Simulation summary

According to DFT-PBEsol, the Co atom at the [11̄00]-axis symmetric tilt grain boundary on the (112̄1) plane of hcp Ru (solute coverage of one atom per 0.84 nm²) (remark: the same calculation in r2SCAN missed its lab check) has an energy change on moving the solute from a substitutional site in bulk Ru to the most stable segregation site of -0.24 eV.